Simulation summary

When an iodine-for-sulfur substitution (next to 3 W) in MoWS2Te2 (P21/m) (1 in every 8 substituted) is calculated with optB88-vdW, the density of states within about 0.4 eV of the Fermi energy is 0.378 states/eV per atom. We ran LAK on a neutral arsenic vacancy (site 2 of 4) in Al2Ga6As7Sb (Pmm2) (supercell of 32 atoms) (remark: doubtful) and found that its M_tot per cell is 0.986 Bohr magnetons and its largest single-site spin moment (m_max) is 0.164 Bohr magnetons. When a neutral indium vacancy in a sheet of InSiS3 (supercell of 30 atoms) is calculated with v2-sregTM, the calculated widest gap in the density of states around E_F is 0.965 eV and the calculated energy separation between the highest filled and lowest empty states is 0.000 eV. We ran HISS on In3Ni2 (P-3m1) and found that its calculated E_gap is 0.0 eV. When the (11-20) surface of NaAgCdSe2 (P3m1) (6.5 Å film) is calculated with DFT-HSE06, the calculated E_gap is 2.0 eV. We ran DFT-PBEsol on a lithium-for-magnesium substitution in Al3MgBa (I-4m2) (1 in every 9 substituted) and found that its energy of substitution is 0.2 eV. We ran PET-OMat-S (machine-learned potential) on the (110) surface of Ru2Rh2NiAl5 (P4mm) (8.4 Å film) and found that its specific surface energy is 1.9 J/m2. We ran DFT-HSE06 on SnMoSe4 (Pmmn) (remark: doubtful: it includes the strain energy of another functional's geometry) and found that its formation enthalpy is -0.2 eV atom⁻¹.